crystal  space group  system  functional  remark  ω_max(Γ) [1/cm]
rhombohedral In6WO12  R-3  (0001) biaxial strain, ε = -3%  PBEsol  without LO-TO splitting  808